Calculations on the (210) surface of RhIrP [F-43m] with r2SCAN meta-GGA yield a work function of 5.06 eV.
With r2SCAN meta-GGA, we obtain for the (113) surface of TiPt5Al [P4/mmm] a work function of 5.04 eV.
Calculations on the BaCuSi (201) surface [P213] with r2SCAN+rVV10 yield a work function of 3.06 eV.
With r2SCAN meta-GGA, we obtain for the RbPt3In5Ga (001) surface [Pmmn] a work function of 1.58 eV.
With GGA-PBEsol, we obtain for the (114) surface of Al4GeP3 [P-4m2] a work function of 5.10 eV.
Calculations on the YPd5Hg2 (116) surface [I4/mmm] with DFT-LDA yield a work function of 4.64 eV.
Calculations on the (170) surface of MgCuGa2 [Cmcm] with r2SCAN meta-GGA yield a work function of 3.89 eV.
Calculations on the (0001) face of Hf2N (dihafnium nitride) [P-3m1] with r2SCAN meta-GGA yield a work function of 4.72 eV.
Calculations on the LuFe2P2 (116) surface [I4/mmm] (treated as non-magnetic) with r2SCAN meta-GGA yield a work function of 3.83 eV.
Calculations on the (10-10) surface of Zr2GaN [P63/mmc] with r2SCAN meta-GGA yield a work function of 3.57 eV.
With r2SCAN+rVV10, we obtain for the K2Ba9Sn3O4 (010) surface [Cmmm] a work function of 1.89 eV.
With r2SCAN meta-GGA, we obtain for the (20-21) face of TaN (tantalum nitride) [P63/mmc] a work function of 4.05 eV. Experimentally, TaN (phase not stated) has a work function of 4.3 eV (film, approximate, gate metal).
With r2SCAN meta-GGA, we obtain for the NaLi3Rh2O6 (131) surface [C2/m] a work function of 4.43 eV.
Calculations on the CsCl-type ScRh (221) surface with r2SCAN meta-GGA yield a work function of 3.41 eV.
With r2SCAN meta-GGA, we obtain for the CaHf2N3 (010) surface [Fddd] a work function of 1.69 eV.
With r2SCAN meta-GGA, we obtain for the W4B3 (001) surface [C2/m] a work function of 4.66 eV.
With r2SCAN meta-GGA, we obtain for the (110) surface of LaMg8 [I4/mmm] a work function of 3.41 eV.
With r2SCAN+rVV10, we obtain for the Lu3Zr2Bi3 (11-20) surface [P63/mcm] a work function of 3.96 eV.
Calculations on the (102) face of MnSi2 (manganese disilicide) [I4/mmm] with r2SCAN meta-GGA yield a work function of 4.79 eV.
Calculations on the (201) surface of VCu [P4/nmm] with r2SCAN meta-GGA yield a work function of 3.71 eV.
Calculations on the ScNi4Si (11-24) surface [P63/mmc] (treated as non-magnetic) with r2SCAN meta-GGA yield a work function of 4.33 eV.
With r2SCAN meta-GGA, we obtain for the (0001) surface of Ir3BeSi2 [P-3m1] a work function of 5.31 eV.
Calculations on the (010) surface of Ti2CoAl2Si [Cmcm] with r2SCAN meta-GGA yield a work function of 4.04 eV.
Calculations on the NaCo3O6 (001) surface [Cmcm] with r2SCAN meta-GGA yield a work function of 3.50 eV.
With r2SCAN meta-GGA, we obtain for the (310) surface of Cr2Si [I4/mcm] a work function of 3.98 eV.
Calculations on the Rb4Sc14Se14S7 (001) surface [C2/m] with r2SCAN meta-GGA yield a work function of 0.73 eV.
With r2SCAN+D4, we obtain for the (01-13) surface of Bi8Se [P-3m1] a work function of 4.21 eV.
Calculations on the (11-21) surface of SmPd2Al3 [P6/mmm] with r2SCAN meta-GGA yield a work function of 4.11 eV.
With r2SCAN meta-GGA, we obtain for the ThTcCoSi2 (001) surface [I-4m2] (treated as non-magnetic) a work function of 2.48 eV.
With r2SCAN meta-GGA, we obtain for the C11b Zr2Pd (001) surface a work function of 4.27 eV.
Calculations on the Ir2CuB (10-11) surface [P63/mmc] with r2SCAN meta-GGA yield a work function of 5.23 eV.
With r2SCAN meta-GGA, we obtain for the ReIrSi2 (100) surface [P21] a work function of 4.99 eV.